DFT results

Formula; Space group; Case; Functional; Density of states within about 0.2 eV of the Fermi energy [states/eV per atom]
trigonal ZrSn2S4Te2; P-3m1; external pressure of 4 GPa; DFT-HSE06; 0.179